{"compound": "reduced-density amorphous InGaZnO4 (ρ = 5.24 g cm⁻³)", "system": "H atom (neighbours Zn at 1.57 Å (which has 2 O), In at 2.08 Å (4 O); nearest O at 2.75 and 2.81 Å) at an O vacancy holding one H (charge 0; as H on metal; the missing O was bonded to 1 In and 2 Zn; nearest metals Zn at 1.8 Å, In at 1.9 Å, Zn at 2.1 Å, Zn at 2.5 Å and Zn at 3.2 Å)", "method": "HSE06 on r²SCAN geometries", "remark": "a learned potential made the glass; this form is never the stable one in HSE06", "net s spin on the atom (in its PAW sphere) [electrons]": 0.001}
{"compound": "Al(N(CH3)2)2(Me-amd) on Al/Sc-terminated Al3Sc(111)", "system": "Me-amd: N,N'-dimethylacetamidinate", "method": "RPBE//rev-vdW-DF2", "remark": "the same calculation in rev-vdW-DF2 missed its lab check", "adsorption energy (negative if bound) [eV]": 0.07, "formation energy (against Al(s), CH4(g), NH3(g) and H2(g)) [eV]": 8.79}